Simulation summary

Crystal; Space group; Case; Method; Remark; Result
Al2CuCo; Cmmm, No. 65; -; DFT (LDA); -; formation energy -0.31 eV/atom
Ti3GaBe2; P-3m1, No. 164; (10-10) facet, 7.3 Å thick film; DFT-PBEsol; -; surface energy 2.21 J/m2
PtK2C2; P-3m1, No. 164; (11-20) facet, 10.2 Å thick film; TPSS; doubtful: it includes the strain energy of another functional's geometry; surface energy 0.32 J/m2
MoW2Si6; C2/m, No. 12; (100) facet, 7.9 Å thick film; DFT-PBE; -; density of states within about 0.2 eV of the Fermi level 0.578 states/eV per atom
FeB-type TiSi; Pnma, No. 62; neutral C at an interstitial site, titanium-rich, 32 atoms/cell; MACE-MPA-0 (machine-learned potential); -; formation energy 1.20 eV
LaAlO3; Imma; neutral H interstitial, 40-atom cell, from the pure elements; MACE-MPA-0+D3(BJ) (machine-learned potential); -; formation energy 1.05 eV
CoNiSi4; C2/m; (001) surface, 6.4 Å film; DFT (LDA); -; density of states within about 0.2 eV of the Fermi level 0.410 states/eV per atom
Pd4Se; P-42_1c, No. 114; (001) facet, 11.3 Å thick film; DFT-PBEsol; -; work function 4.82 eV